formula  system  method  spin population summed over all Hf atoms [electrons]  spin population summed over all In atoms [electrons]  spin population summed over all O atoms [electrons]  spin population summed over all Zr atoms [electrons]
monoclinic HfO2  In-on-Hf substitution adjacent to a Zr-on-Hf substitution, net charge +1, spin quantum number 1, approx. C1 local symmetry  r²SCAN on HSE06 geometries  -0.06  0.00  2.08  -0.02